Simulation summary

formula & case & functional & remark & result \\
\hline
amorphous SiO2 with 4.1 OH per nm² & band of the Si-O stretch of O bonded to Hf and Si (mixed with the Si-O stretch of OH bonded to Si; antisymmetric Hf-O stretch of O bonded to Hf and Si; the lower in wavenumber of 2 such; one mode per cell) at the reacting site after the step O-H* + O-HfBr3* → (O)2HfBr2* + HBr (earlier: HfBr4 binds at O-H and loses Br as HBr), 1.5 nm² cell & DFT (PBEsol) & such values missed their lab check in r2SCAN+rVV10; one small patch, and a learned potential made the glass; the product may have lower forms & harmonic frequency 965 cm^-1 \\
hydroxylated α-Al2O3(0001) surface with 15.3 bridging OH groups per nm² & band of the O-H stretch of hydrogen-bonded OH bonded to two Al (the lower in wavenumber of 2 such; one mode per cell) at the reacting site after the step O-SiMe3* + ZnEt2 → O-ZnEt* + SiMe3Et (earlier: SiMe3(NMe2) binds at O-H and loses NMe2 as HNMe2), supercell cross-section 1.4 nm² & DFT (PBEsol) & such values missed their lab check in r2SCAN+rVV10; another conformer than in r2SCAN+rVV10; the product may have lower forms & harmonic frequency 3281 cm^-1 \\
aminated monoclinic HfO2(001) with surface densities of 3.8 bridging NH2/nm² and 3.8 bridging OH/nm² & band of the symmetric N-H stretch of NH2 bonded to two Hf (2 modes per cell) at the reacting site before the step N-H* + MoO2Cl2 → N-MoO2Cl* + HCl, supercell cross-section 1.1 nm² & r2SCAN+rVV10 & such values missed their lab check in r2SCAN+rVV10 & intensity-weighted band centre (harmonic) 3474 cm^-1; band position with Morse anharmonic correction 3316 cm^-1; harmonic wavenumber with deuterium substituted for hydrogen 2512 cm^-1 \\
Si(111), with one OH on each top Si atom & band of the rock of CH3 bonded to Si (the highest in wavenumber of 3 such; 3 modes per cell) at the reacting site after the step O-H* + SiMe3(NMe2) → O-SiMe3* + HNMe2, 1.2 nm² cell & rev-vdW-DF2 & an idealized termination; the product may have lower forms & intensity-weighted band centre (harmonic) 841 cm^-1 \\
β-Si3N4(10-10) with 4.5 NH2/nm² and 4.5 NH/nm² & loss peak (mostly the scissor of NH2 bonded to Si) in the infrared difference spectrum (after less before, reacting groups only, field normal to the surface, 20 cm-1 line width) of the step N-H* + HfCl4 → N-HfCl3* + HCl, supercell cross-section 1.3 nm² & r2SCAN+rVV10 & such values missed their lab check in r2SCAN+rVV10; the product may have lower forms & harmonic frequency 1582 cm^-1 \\
a-InGaZnO4 (6.9 OH/nm²) & band of the skeletal bend at Al bonded to C and three O (mixed with the Ga-O stretch of O bonded to Al, Ga and Zn; the higher in wavenumber of 2 such; one mode per cell) at the reacting site before the step O-AlMe(OiPr)* + H2O → O-Al(OH)(OiPr)* + CH4 (earlier: AlMe2(OiPr) monomer binds at O-H and loses Me as CH4), supercell cross-section 1.2 nm² & rev-vdW-DF2 & such values missed their lab check in r2SCAN+rVV10; one small patch, and a learned potential made the glass; less sure, as it couples to atoms that were held & harmonic frequency 501 cm^-1 \\
hexagonal La2O3 & defect pair of a vacancy on the oxygen sublattice and silicon on the lanthanum site, charge +3, at a 4-fold site of O, 6-fold site of O and a 4-fold site of O, C1 symmetry, local vibrational mode: the 2nd highest of 4 & PBEsol at r2SCAN's lattice & its lab check passed, but had no case like this & harmonic vibrational frequency 794 cm^-1 \\
uncovered (110) face of molybdenum & gain peak (mostly the scissor of NH2 bonded to Mo and N) in the infrared difference spectrum (after less before, reacting groups only, field normal to the surface, 20 cm-1 line width) of the step N2H4 → NHNH2* + H* (N2H4 dissociates at a bond to H), supercell cross-section 1.1 nm² & r2SCAN+rVV10 & such values missed their lab check in r2SCAN+rVV10; the product may have lower forms & harmonic frequency 1595 cm^-1 \\
uncovered AlN(10-10) & band of the C-H stretch of CH3 bonded to N (the 6th highest in wavenumber of 6 such; one mode per cell) at the reacting site after the step Hf(NMe2)4 → Hf(NMe2)3* + NMe2*, supercell cross-section 0.9 nm² & r2SCAN+rVV10 & the product may have lower forms & harmonic frequency 2538 cm^-1; band position with Morse anharmonic correction 2401 cm^-1; harmonic wavenumber with deuterium substituted for hydrogen 1846 cm^-1 \\